First-principles data

Crystal & Space group & Method & Remark & Formation energy referenced to the I4/mmm phases of Rb$_{2}$In$_{3}$ and Rb$_{2}$Al$_{3}$ [meV atom⁻¹] \\
\hline
Rb$_{4}$Al$_{3}$In$_{3}$ & #44 & HSE06 & doubtful: the cell and its end members may not have kept one structure & 45.17 \\